Calculated properties

MgSi$_{0.25}$Ge$_{0.75}$N$_2$ (space group Pna2$_1$), random alloy by DFT (r2SCAN) => V/N 11 Å3/atom
ZnMn2S4 (space group Fd-3m), (110) surface, ending in ZnMnS2 over S by DFT (r2SCAN) => work function 5.4 eV
La2MgIn8 (space group P4/mmm), (113) surface, ending in 2 In over LaIn by DFT (r2SCAN) => surface energy γ 0.7 J/m²
zinc blende SiGe, phosphorus-oxygen pair (P$_{Si}$–O$_{i}$), an ordered alloy by hybrid DFT (HSE06) (remark: P_Si–O_i(+1) can rearrange into a lower defect; P_Si(+1) can rearrange into a lower defect) => complex binding energy (positive means attraction) for P$_{Si}^{+1}$ + O$_{i}^{0}$ -> (P$_{Si}$–O$_{i}$)$^{+1}$ 0.16 eV
wurtzite ZnS, iron-on-zinc substitution (Fe$_{Zn}$) by r²SCAN with HSE06 band edges => (+1/0) donor level above the valence band 1.08 eV, (+1/0) donor level below the conduction band 2.36 eV, (0/-1) acceptor level above the valence band 2.90 eV, (0/-1) acceptor level below the conduction band 0.54 eV [experiment: ZnS (phase not stated): defect level above the valence band 2.01 eV (for Fe, donor (0/+), substitutional on cation site)]
Sr$_2$HfO$_4$ (space group I4$_1$/acd), oxygen-site vacancy (V$_{O}$), site 16d at 0 0.25 0.29 by hybrid DFT (HSE06) (remark: further charges may be stable; The perfect crystal gains by a distortion that a defect or a carrier set off in another calculation, so it is probably unstable at 0 K, and these numbers are for the undistorted form) => (+2/+1) double donor level above the valence band 3.31 eV, (+2/+1) double donor level below the conduction band 2.25 eV, (+1/0) donor level above the valence band 4.15 eV, (+1/0) donor level below the conduction band 1.40 eV
chalcopyrite GaAlAs2 (space group I-42d), Ga vacancy, in the growth that favours it most by r²SCAN with HSE06 band edges => formation energy with the Fermi level at midgap 2.41 eV
BaTeS$_3$ (space group Pnma), antimony-on-tellurium substitution (Sb$_{Te}$) by r²SCAN+rVV10 with HSE06 band edges => number of unpaired electrons (q = +1) 0.00, number of unpaired electrons (q = 0) 1, number of unpaired electrons (q = -1) 0.00
Ba$_2$GeTe$_2$Se$_2$ (space group P2$_1$/m), antimony-on-germanium substitution (Sb$_{Ge}$), in the growth that favours it most by r²SCAN+rVV10 with HSE06 band edges => formation energy with the Fermi level at midgap 0.79 eV
rutile GeO2 (space group P42/mnm), Si on Ge's site next to a vacancy of Ge by PBE0 (remark: Si_Ge–v_Ge can rearrange into a lower defect) => (-2/-3) triple acceptor level above the valence band 2.10 eV
K$_3$Ho(PO$_4$)$_2$(10$\bar{1}$) (space group P2$_1$/m), 3 O termination above K, from the bulk band edges by DFT (r2SCAN) (remark: 4f levels left out) => ionization potential 5.7 eV
TbPtAl (space group Pnma), (100) surface, ending in Tb over Al by DFT (r2SCAN) => surface energy γ 1.5 J/m²
Sc$_{3.875}$As$_{0.125}$C$_3$ (space group I$\bar{4}$3d), random alloy by hybrid DFT (HSE06) => calculated band gap with SOC 1.10 eV
La0.25Gd1.75O3 (space group Ia-3), random alloy by DFT (r2SCAN) => mean magnitude of m$_s$(Gd) inside atomic spheres 6.85 Bohr magnetons
corundum (Al$_2$O$_3$), arsenic-on-aluminum substitution (As$_{Al}$) by r²SCAN with HSE06 band edges => number of unpaired electrons (q = +2) 0.00, number of unpaired electrons (q = 0) 0.00, number of unpaired electrons (q = -1) 1, number of unpaired electrons (q = -2) 0.00, number of unpaired electrons (q = -4) 0.00
Au3NbTe4 (space group P-43m), Te vacancy by r²SCAN+rVV10 with HSE06 band edges => ZPL energy for hole capture by the -1 charge state 0.92 eV, structural relaxation energy after a defect of charge -1 captures a hole 0.10 eV, average phonon energy for hole capture in charge state -1 14 meV, Huang–Rhys factor S (lower bound, hole capture, q = -1) 7.1, classical barrier for nonradiative hole capture in charge state -1 1.68 eV, emission peak energy for radiative hole capture in charge state -1 0.82 eV
SrCuSeF (space group P4/nmm), selenium-on-fluorine antisite defect (Se$_{F}$) by r²SCAN with HSE06 band edges => (0/-1) acceptor level above the valence band 0.11 eV, (0/-1) acceptor level below the conduction band 2.38 eV
Bi$_2$Ge$_2$Te$_5$ (space group P$\bar{3}$m1) by r²SCAN+rVV10 => single-layer electron affinity 4.17 eV, layer thickness z$_{max}$ − z$_{min}$ from atomic coordinates 14.44 Å, layer strain upon isolation from the bulk -0.2 %, layer-to-layer distance in the crystal 17.43 Å, closest interlayer contact distance 3.91 Å
Sc$_4$GeS$_3$(101) (space group I4/mmm), a half-occupied layer of ScS termination above ScS and ScGe by DFT (r2SCAN) => surface energy γ 1.0 J/m²
hexagonal La$_2$O$_3$, neutral oxygen-site vacancy (V$_{O}$) (on the site with bonds of La 2.73, La 2.73, La 2.73, La 2.73, La 2.73, La 2.73 Å), neutral by CCSD(T) embedded in RPA+ (remark: this method missed its lab check) => energy of formation taking half the total energy of an isolated O$_2$ molecule as the reference 6.87 eV
AuO(11$\bar{1}$) (space group C2/c), O termination above 3 Au by DFT (r2SCAN) => work function 5.7 eV
K$_2$Mn(SO$_4$)$_2$·2H$_2$O(010) (space group P$\bar{1}$), H termination above O by r²SCAN+U => displacement of surface hydrogen atoms away from the middle of the slab -0.41 Å
Hf$_3$O$_3$N$_2$ (space group Cm), manganese-on-hafnium substitution (Mn$_{Hf}$), site 2a at 0.73 0 0.88 by r²SCAN with HSE06 band edges => ZPL energy for hole capture by the -2 charge state 2.64 eV, structural relaxation energy after a defect of charge -2 captures a hole 0.94 eV, average phonon energy for hole capture in charge state -2 58 meV, Huang–Rhys factor S (lower bound, hole capture, q = -2) 16.1, classical barrier for nonradiative hole capture in charge state -2 0.77 eV, emission peak energy for radiative hole capture in charge state -2 1.70 eV
cubic CdSe (space group F$\bar{4}$3m), self-trapped hole by r²SCAN+rVV10 (remark: no self-trapped carrier was found) => trapping energy E$_{trap}$ 0.00 eV
Zr$_5$Se$_8$ (space group Cm) by r²SCAN+rVV10 => layer exfoliation energy 22.5 meV/Å^2, exfoliation energy 42 meV/atom, monolayer density of states at the Fermi level 0.45 per eV per atom, electrostatic potential step across the monolayer 0.57 eV, layer thickness z$_{max}$ − z$_{min}$ from atomic coordinates 9.70 Å
δ′-SrSiO$_3$, phosphorus-on-silicon substitution (P$_{Si}$), site 4e at 0.45 0.65 0.12 by r²SCAN with HSE06 band edges => (+1/-1) transition level above the valence band 4.76 eV, (+1/-1) transition level below the conduction band 1.75 eV
Y$_5$Mg$_4$Pd(001) (space group P4/mmm), Y termination above Pd and, on the other side, Mg termination above Y, Mg, Y and Mg by DFT (r2SCAN) => surface energy γ̄ (mean of top and bottom surfaces) 0.95 J/m², mean direction-averaged surface stress (tensile positive) 1.3 N/m
Hf5Si3 (space group P63/mcm), (10-11) surface, ending in half a plane of Hf over Si by DFT (r2SCAN) => average surface stress (f$_{xx}$ + f$_{yy}$)/2 (positive in tension) 2.5 N/m
Y$_7$Rh$_3$ (space group P6$_3$mc), dilute Fe solute by DFT (r2SCAN) (remark: it replaces Rh) => ΔH$_{sol}$ at saturation 0.90 eV, change in volume on solute incorporation 0.2 Å³ per solute atom, magnetic moment of the solute atom -2.4 Bohr magnetons
ZnScInSe$_3$(011) (space group Cmcm), Zn termination above 2 Se, from the bulk band edges by hybrid DFT (HSE06) => ionization potential 5.0 eV
BaLa$_2$PtO$_5$ (space group P4/mbm), interstitial oxygen (O$_{i}$), in the growth that favours it most by r²SCAN with HSE06 band edges (remark: further charges may be stable) => formation energy at the VBM for charge state 0 1.51 eV, formation energy at the VBM for charge state -1 2.84 eV, formation energy at the VBM for charge state -2 5.17 eV
Y$_4$ZrN$_5$ (space group I4/m) by DFT (r2SCAN) => V/N 14 Å3/atom